DFT results

a (101)-oriented Sc3CuAl2 surface in P4/mmm (12.3 Å film) was studied in DFT-PBEsol, where its γ_surf equals 1.7 J m-2.

Within r²SCAN+D3(BJ)-ATM, a neutral Se vacancy (site 2 of 6) in Na2In2GeSe6 in Cc (44-atom cell, from the pure elements) (remark: doubtful: it includes the strain energy of another functional's geometry) is found to have a formation energy E_f of 1.4 eV.

A free-standing 2D crystal of TaSn3S2Se6 in P2/m (2 layers) was studied in r²SCAN+D3(BJ) (remark: doubtful), where its work function equals 5.4 eV.

K5SrNa2Ag4As4 in P1 (close pair) was studied in DFT-HSE06 (remark: doubtful: the moment doesn't fit the electron count, so bands are partly filled on this k-mesh), where its computed widest gap in the density of states around E_F equals 1.236 eV, its computed HOMO-LUMO gap equals 0.000 eV, its net magnetic moment of the simulation cell (spin only) equals 0.502 Bohr magnetons and its highest spin moment of any atom equals 0.024 Bohr magnetons.